| Formula | Method | Remark | Result |
|---|---|---|---|
| non-crystalline Te0.59As0.41 | r2SCAN+rVV10 | a learned potential made the glass | harmonic specific heat at 500 K 0.233 kJ/(kg K); harmonic specific heat at 600 K 0.233 kJ/(kg K) |
| non-crystalline silicon boron yttrium aluminum oxynitride (Si0.62B0.17Y0.11Al0.1O1.316N0.329) | r2SCAN+rVV10 | a learned potential made the glass | harmonic specific heat at 100 K 0.229 kJ/(kg K); harmonic specific heat at 150 K 0.370 kJ/(kg K); harmonic specific heat at 200 K 0.492 kJ/(kg K); harmonic specific heat at 250 K 0.594 kJ/(kg K); harmonic specific heat at 300 K 0.681 kJ/(kg K); harmonic specific heat at 400 K 0.812 kJ/(kg K) |
| non-crystalline Ta0.5Bi0.3Ti0.2Ox | r2SCAN+rVV10 | a learned potential made the glass | harmonic specific heat at 100 K 0.136 kJ/(kg K); harmonic specific heat at 150 K 0.195 kJ/(kg K); harmonic specific heat at 200 K 0.240 kJ/(kg K); harmonic specific heat at 250 K 0.274 kJ/(kg K); harmonic specific heat at 300 K 0.299 kJ/(kg K); harmonic specific heat at 400 K 0.332 kJ/(kg K) |
| non-crystalline aluminum lanthanum oxynitride (Al0.77La0.23O1.018N0.321) | r2SCAN+rVV10 | a learned potential made the glass | harmonic specific heat at 500 K 0.677 kJ/(kg K); harmonic specific heat at 600 K 0.709 kJ/(kg K) |
| non-crystalline Si0.72Zr0.23P0.05Ox | r2SCAN+rVV10 | a learned potential made the glass | harmonic specific heat at 500 K 0.808 kJ/(kg K); harmonic specific heat at 600 K 0.856 kJ/(kg K) |
| a-Ni0.44Au0.31B0.18P0.07 | DFT (r2SCAN) | a learned potential made the glass | harmonic specific heat at 100 K 0.153 kJ/(kg K); harmonic specific heat at 150 K 0.193 kJ/(kg K); harmonic specific heat at 200 K 0.217 kJ/(kg K); harmonic specific heat at 250 K 0.232 kJ/(kg K); harmonic specific heat at 300 K 0.242 kJ/(kg K); harmonic specific heat at 400 K 0.254 kJ/(kg K) |
| non-crystalline SiNH (atomic ratio Si:N:H = 68:12:20, density 2.412 g/cm³) | r2SCAN+rVV10 | a learned potential made the glass | harmonic specific heat at 500 K 0.964 kJ/(kg K); harmonic specific heat at 600 K 1.01 kJ/(kg K) |
| amorphous Sb15Se51S34 | r2SCAN+rVV10 | a learned potential made the glass | harmonic specific heat at 100 K 0.241 kJ/(kg K); harmonic specific heat at 150 K 0.288 kJ/(kg K); harmonic specific heat at 200 K 0.313 kJ/(kg K); harmonic specific heat at 250 K 0.327 kJ/(kg K); harmonic specific heat at 300 K 0.336 kJ/(kg K); harmonic specific heat at 400 K 0.345 kJ/(kg K) |
| non-crystalline Si0.5Al0.29Hf0.21Ox | r2SCAN+rVV10 | a learned potential made the glass | harmonic specific heat at 100 K 0.184 kJ/(kg K); harmonic specific heat at 150 K 0.290 kJ/(kg K); harmonic specific heat at 200 K 0.379 kJ/(kg K); harmonic specific heat at 250 K 0.453 kJ/(kg K); harmonic specific heat at 300 K 0.512 kJ/(kg K); harmonic specific heat at 400 K 0.599 kJ/(kg K) |
| a-Co0.75Si0.15B0.1 | DFT (r2SCAN) | a learned potential made the glass; some cells are partly ordered | harmonic specific heat at 500 K 0.479 kJ/(kg K); harmonic specific heat at 600 K 0.487 kJ/(kg K) |
| non-crystalline Se0.72Sn0.14Te0.09As0.05 | r2SCAN+rVV10 | a learned potential made the glass | harmonic specific heat at 500 K 0.277 kJ/(kg K); harmonic specific heat at 600 K 0.278 kJ/(kg K) |
| non-crystalline Ti0.85Ba0.1Zr0.05Ox | r2SCAN+rVV10 | a learned potential made the glass | harmonic specific heat at 500 K 0.714 kJ/(kg K); harmonic specific heat at 600 K 0.740 kJ/(kg K) |
| non-crystalline Te0.51Si0.49 | r2SCAN+rVV10 | a learned potential made the glass | harmonic specific heat at 500 K 0.303 kJ/(kg K); harmonic specific heat at 600 K 0.307 kJ/(kg K) |
| amorphous Ge17As8Se75 | r2SCAN+rVV10 | a learned potential made the glass | harmonic specific heat at 100 K 0.220 kJ/(kg K); harmonic specific heat at 150 K 0.263 kJ/(kg K); harmonic specific heat at 200 K 0.285 kJ/(kg K); harmonic specific heat at 250 K 0.297 kJ/(kg K); harmonic specific heat at 300 K 0.304 kJ/(kg K); harmonic specific heat at 400 K 0.311 kJ/(kg K) |
| non-crystalline Se0.6As0.34In0.06 | r2SCAN+rVV10 | a learned potential made the glass | harmonic specific heat at 500 K 0.307 kJ/(kg K); harmonic specific heat at 600 K 0.309 kJ/(kg K) |
| non-crystalline Ti0.4Al0.33Hf0.27Ox | r2SCAN+rVV10 | a learned potential made the glass | harmonic specific heat at 100 K 0.166 kJ/(kg K); harmonic specific heat at 150 K 0.269 kJ/(kg K); harmonic specific heat at 200 K 0.355 kJ/(kg K); harmonic specific heat at 250 K 0.422 kJ/(kg K); harmonic specific heat at 300 K 0.473 kJ/(kg K); harmonic specific heat at 400 K 0.540 kJ/(kg K) |
| amorphous B42Al39Ba19 oxide | r2SCAN+rVV10 | a learned potential made the glass | harmonic specific heat at 100 K 0.246 kJ/(kg K); harmonic specific heat at 150 K 0.353 kJ/(kg K); harmonic specific heat at 200 K 0.442 kJ/(kg K); harmonic specific heat at 250 K 0.518 kJ/(kg K); harmonic specific heat at 300 K 0.582 kJ/(kg K); harmonic specific heat at 400 K 0.678 kJ/(kg K) |
| amorphous Sb16Se50Te34 | r2SCAN+rVV10 | a learned potential made the glass | harmonic specific heat at 500 K 0.241 kJ/(kg K); harmonic specific heat at 600 K 0.242 kJ/(kg K) |
| non-crystalline silicon-tellurium-sulfur (20 at.% Si, 50 at.% Te and 30 at.% S) | r2SCAN+rVV10 | a learned potential made the glass | harmonic specific heat at 500 K 0.302 kJ/(kg K); harmonic specific heat at 600 K 0.306 kJ/(kg K) |
| amorphous Si67La19Al14 oxide | r2SCAN+rVV10 | a learned potential made the glass | harmonic specific heat at 500 K 0.728 kJ/(kg K); harmonic specific heat at 600 K 0.770 kJ/(kg K) |
| a-Co0.71Ta0.18P0.11 | DFT (r2SCAN) | a learned potential made the glass | harmonic specific heat at 500 K 0.310 kJ/(kg K); harmonic specific heat at 600 K 0.313 kJ/(kg K) |
| amorphous Si79B21 oxynitride with 40% N | r2SCAN+rVV10 | a learned potential made the glass | harmonic specific heat at 100 K 0.218 kJ/(kg K); harmonic specific heat at 150 K 0.373 kJ/(kg K); harmonic specific heat at 200 K 0.512 kJ/(kg K); harmonic specific heat at 250 K 0.633 kJ/(kg K); harmonic specific heat at 300 K 0.736 kJ/(kg K); harmonic specific heat at 400 K 0.896 kJ/(kg K) |
| amorphous Hf80Y11Mg9 oxide | r2SCAN+rVV10 | a learned potential made the glass | harmonic specific heat at 500 K 0.346 kJ/(kg K); harmonic specific heat at 600 K 0.357 kJ/(kg K) |
| non-crystalline hafnium lanthanum oxynitride (Hf0.7La0.3O1.105N0.497) | r2SCAN+rVV10 | a learned potential made the glass | harmonic specific heat at 100 K 0.125 kJ/(kg K); harmonic specific heat at 150 K 0.177 kJ/(kg K); harmonic specific heat at 200 K 0.217 kJ/(kg K); harmonic specific heat at 250 K 0.246 kJ/(kg K); harmonic specific heat at 300 K 0.266 kJ/(kg K); harmonic specific heat at 400 K 0.293 kJ/(kg K) |
| non-crystalline Te0.55Se0.23Ge0.22 | r2SCAN+rVV10 | a learned potential made the glass | harmonic specific heat at 500 K 0.236 kJ/(kg K); harmonic specific heat at 600 K 0.237 kJ/(kg K) |
| non-crystalline Al0.45B0.27Si0.23Ba0.05Ox | r2SCAN+rVV10 | a learned potential made the glass; the cells have voids | harmonic specific heat at 500 K 0.941 kJ/(kg K); harmonic specific heat at 600 K 1.00 kJ/(kg K) |
| non-crystalline tantalum niobium oxide (Nb/(Ta+Nb) = 0.24) | r2SCAN+rVV10 | a learned potential made the glass | harmonic specific heat at 100 K 0.140 kJ/(kg K); harmonic specific heat at 150 K 0.206 kJ/(kg K); harmonic specific heat at 200 K 0.256 kJ/(kg K); harmonic specific heat at 250 K 0.294 kJ/(kg K); harmonic specific heat at 300 K 0.323 kJ/(kg K); harmonic specific heat at 400 K 0.361 kJ/(kg K) |
| non-crystalline Ta0.67Ba0.33Ox | r2SCAN+rVV10 | a learned potential made the glass | harmonic specific heat at 500 K 0.337 kJ/(kg K); harmonic specific heat at 600 K 0.348 kJ/(kg K) |
| non-crystalline silicon aluminum magnesium boron oxynitride (Si0.35Al0.26Mg0.23B0.16O0.669N0.594) | r2SCAN+rVV10 | a learned potential made the glass | harmonic specific heat at 100 K 0.232 kJ/(kg K); harmonic specific heat at 150 K 0.403 kJ/(kg K); harmonic specific heat at 200 K 0.554 kJ/(kg K); harmonic specific heat at 250 K 0.681 kJ/(kg K); harmonic specific heat at 300 K 0.785 kJ/(kg K); harmonic specific heat at 400 K 0.938 kJ/(kg K) |
| amorphous Si74Y26 oxynitride with 58% N | r2SCAN+rVV10 | a learned potential made the glass | harmonic specific heat at 100 K 0.191 kJ/(kg K); harmonic specific heat at 150 K 0.311 kJ/(kg K); harmonic specific heat at 200 K 0.416 kJ/(kg K); harmonic specific heat at 250 K 0.504 kJ/(kg K); harmonic specific heat at 300 K 0.577 kJ/(kg K); harmonic specific heat at 400 K 0.684 kJ/(kg K) |
| non-crystalline In0.78Al0.13Mg0.09Ox | r2SCAN+rVV10 | a learned potential made the glass | harmonic specific heat at 500 K 0.466 kJ/(kg K); harmonic specific heat at 600 K 0.481 kJ/(kg K) |
| amorphous Al70Si30 oxynitride with 25% N | r2SCAN+rVV10 | a learned potential made the glass | harmonic specific heat at 100 K 0.211 kJ/(kg K); harmonic specific heat at 150 K 0.378 kJ/(kg K); harmonic specific heat at 200 K 0.529 kJ/(kg K); harmonic specific heat at 250 K 0.655 kJ/(kg K); harmonic specific heat at 300 K 0.757 kJ/(kg K); harmonic specific heat at 400 K 0.904 kJ/(kg K) |